Calculated properties

Compound; Space group; Method; Result
Sr2MgAu4Ge3; P-4m2, tetragonal; r²SCAN; "ε″ (interband, 0.5 eV) 65; ε″ (interband, 0.75 eV) 34; ε″ (interband, 1 eV) 19; ε″ (interband, 1.25 eV) 16; ε″ (interband, 1.5 eV) 14; ε″ (interband, 2 eV) 15"
Ba2AuGaP; P2_1/m, monoclinic; r2SCAN+rVV10; "ε″ (interband, 3 eV) 9.7; ε″ (interband, 5 eV) 5.9"
NiCo2Se6; C2/m, monoclinic; r2SCAN+rVV10; "ε″ (interband, 3 eV) 10; ε″ (interband, 5 eV) 6.0"
LaNi3Cu9; C2/m, monoclinic; r²SCAN; "ε″ (interband, 0.5 eV) 91; ε″ (interband, 0.75 eV) 59; ε″ (interband, 1 eV) 38; ε″ (interband, 1.25 eV) 32; ε″ (interband, 1.5 eV) 27; ε″ (interband, 2 eV) 20"
Sc6Ir5Zn; Immm, orthorhombic; r²SCAN; "ε″ (interband, 0.5 eV) 59; ε″ (interband, 0.75 eV) 79; ε″ (interband, 1 eV) 73; ε″ (interband, 1.25 eV) 40; ε″ (interband, 1.5 eV) 25; ε″ (interband, 2 eV) 11"
Ti4TaAl5; P4/mmm, tetragonal; r²SCAN; "ε″ (interband, 0.5 eV) 63; ε″ (interband, 0.75 eV) 33; ε″ (interband, 1 eV) 24; ε″ (interband, 1.25 eV) 23; ε″ (interband, 1.5 eV) 20; ε″ (interband, 2 eV) 17"
Sc2Au8Ga; Immm, orthorhombic; r²SCAN; "ε″ (interband, 3 eV) 10; ε″ (interband, 5 eV) 7.2"
Zr3Al3C5; P6_3/mmc, hexagonal; r²SCAN; "ε″ (interband, 3 eV) 7.9; ε″ (interband, 5 eV) 8.7"
LaPd3Ga4; P4/mmm, tetragonal; r²SCAN; "ε″ (interband, 3 eV) 8.7; ε″ (interband, 5 eV) 5.3"
orthorhombic TiNiSi; -; r²SCAN; "ε″ (interband, 0.5 eV) 37; ε″ (interband, 0.75 eV) 49; ε″ (interband, 1 eV) 44; ε″ (interband, 1.25 eV) 36; ε″ (interband, 1.5 eV) 32; ε″ (interband, 2 eV) 24"
Ca3AuGa2; Cmmm, orthorhombic; r²SCAN; "ε″ (interband, 3 eV) 6.4; ε″ (interband, 5 eV) 4.2"
TiVAl2; P4/mmm, tetragonal; r²SCAN; "ε″ (interband, 3 eV) 13; ε″ (interband, 5 eV) 8.4"
NiPdP; P-62m, hexagonal; r²SCAN; "ε″ (interband, 0.5 eV) 53; ε″ (interband, 0.75 eV) 21; ε″ (interband, 1 eV) 21; ε″ (interband, 1.25 eV) 22; ε″ (interband, 1.5 eV) 22; ε″ (interband, 2 eV) 17"
Ba2PtGe; R3m, rhombohedral; r2SCAN+rVV10; "ε″ (interband, 0.5 eV) 34; ε″ (interband, 0.75 eV) 22; ε″ (interband, 1 eV) 27; ε″ (interband, 1.25 eV) 25; ε″ (interband, 1.5 eV) 18; ε″ (interband, 2 eV) 6.7"
LaPdZnSi2; I-4m2; r²SCAN; "ε″ (interband, 0.5 eV) 0.86; ε″ (interband, 0.75 eV) 21; ε″ (interband, 1 eV) 31; ε″ (interband, 1.25 eV) 24; ε″ (interband, 1.5 eV) 21; ε″ (interband, 2 eV) 16"
LaYAl2; Imm2, orthorhombic; r²SCAN; "ε″ (interband, 3 eV) 13; ε″ (interband, 5 eV) 7.6"